Simulation summary

At the HISS level, the Sc$_{2}$NO(001) surface in C2/c (11.1 Å thick film) shows a vacuum work function of 1.78 eV.